DFT results

(110)-oriented cubic strontium difluoride surface in Fm-3m, No. 225, 10.4 Å film by PET-MAD-S 1.6 (machine-learned potential) => surface energy 0.66 J/m2; vs experiment: SrF2 (fluorite, Fm-3m): surface energy = 0.356 J/m² (controlled cleavage)
magnesium zinc oxide (Mg5Zn2O7) in C2/m, No. 12, (001) surface, 13.2 Å film by MACE-MPA-0 (machine-learned potential) => surface energy 1.26 J/m2
(001)-oriented γ-nickel surface, 13.9 Å film by EAM (force field) => surface energy 1.57 J/m2; vs experiment: Ni (Fm-3m): mean surface energy = 2.28 J/m² (solid-vapor surface)
TiRuO4 in P-421m, (100) surface, 4.6 Å film by r²SCAN => surface energy 1.46 J/m2
IrNi3 intermetallic in R-3m, No. 166, (11-20) surface, 5.2 Å film by r2SCAN+rVV10 (remark: doubtful: it includes the strain energy of another functional's geometry) => surface energy 2.89 J/m2
(11-20)-oriented silver bismuth sulphide surface in R-3m, No. 166, 8.0 Å film by GGA-PBEsol => surface energy 0.49 J/m2
sodium manganese fluoride (NaMnF4) in P21/c, No. 14, (001) surface, 11.2 Å film by GGA-PBE => surface energy 0.24 J/m2
(110)-oriented zinc-blende gallium monophosphide surface, 9.6 Å film by PBEsol+D3(BJ) => surface energy 1.16 J/m2; vs experiment: surface energy = 1.5 J/m² (single crystal, (110) face, indentation bend fracture)
PbSnSe2 in R-3m, (11-20) surface, 6.5 Å film by PET-OMAD-S (machine-learned potential) => surface energy 0.58 J/m2
(11-20)-oriented Al2NP surface in R3m, No. 160, 5.2 Å film by PBE+D3 (remark: doubtful: it includes the strain energy of another functional's geometry) => surface energy 0.98 J/m2
tungsten molybdenum nitride (W2MoN3) in P-62m, No. 189, (10-10) surface, 12.9 Å film by r²SCAN (remark: doubtful: it includes the strain energy of another functional's geometry) => surface energy 2.18 J/m2
strontianite (strontium carbonate) in Pnma, No. 62, (001) surface, 12.8 Å film by PBE+D3 (remark: doubtful: it includes the strain energy of another functional's geometry) => surface energy 0.86 J/m2
(110)-oriented B2 muriate of potash surface in Pm-3m, No. 221, 15.9 Å film by r²SCAN => surface energy 0.24 J/m2; vs experiment: KCl (Fm-3m): mean surface energy = 0.11 J/m² (298 K)
(010)-oriented ordered Sn0.5Ge0.5O2 surface in P21/c, No. 14, 7.0 Å film by revPBE => surface energy 0.73 J/m2
Au3Cu intermetallic in Pm-3m, No. 221, (111) surface, 6.9 Å film by PET-OMat-S (machine-learned potential) => surface energy 0.80 J/m2
(10-10)-oriented delafossite copper indium oxide surface in R-3m, No. 166, 5.8 Å film by GGA-PBE => surface energy 1.18 J/m2